Simulation summary

H/Si(100)-(2×1) with H-Si-Si-H dimers, etch step (*Si)2(*SiH)SiCl + H2O(g) → (*Si)2SiCl(OH) + *SiH2 (H2O breaking the Si-Si dimer bond), 1.18 nm² cell
functional: rev-vdW-DF2//r²SCAN+rVV10
remark: r2SCAN+rVV10 missed its lab check on barriers
activation barrier (from the adsorbed state): 1.28 eV
transition-state energy (relative to the separated reactants): 1.05 eV
reverse barrier: 1.82 eV
overall barrier (largest rise from any state to a later one): 1.28 eV